DFT results

Crystal; Symmetry; Case; Functional; Result
3C-SiC; F-43m; O on C's site next to a vacancy of Si, 3C polytype, charge 0, spin 1, about C3v symmetry, nucleus: C with 3 Si at 1.83 Å, with the most spin, mean of 3 alike; PBEsol on HSE06 geometries; "¹³C isotropic hyperfine parameter a_iso 55.7 MHz; dipolar part of the ¹³C hyperfine interaction, (A∥ − A_iso)/2 20.4 MHz; atomic spin population (Voronoi partitioning) 0.483 electrons"
C; Fd-3m; O on C's site, charge -1, spin 1/2, about Cs symmetry, nucleus: C with 4 C at 1.53 to 1.55 Å, 2.34 Å from the atom with the most spin; HSE; "¹³C isotropic hyperfine parameter a_iso 21.1 MHz; dipolar part of the ¹³C hyperfine interaction, (A∥ − A_iso)/2 2.43 MHz; atomic spin population (Voronoi partitioning) 0.020 electrons; s contribution to the site's PAW-sphere spin magnetisation 0.003 electrons; PAW-sphere p spin population of the atom 0.010 electrons"